## orthorhombic CaMg4Au (Pmma)
r²SCAN results
imaginary part of the interband dielectric function at 0.5 eV: 96
imaginary part of the interband dielectric function at 0.75 eV: 48
imaginary part of the interband dielectric function at 1 eV: 35
imaginary part of the interband dielectric function at 1.25 eV: 28
imaginary part of the interband dielectric function at 1.5 eV: 29
imaginary part of the interband dielectric function at 2 eV: 14

## orthorhombic BiMn2PtO8 (Cmmm)
r²SCAN+U results
density of states at the Fermi level: 0.091 per eV per atom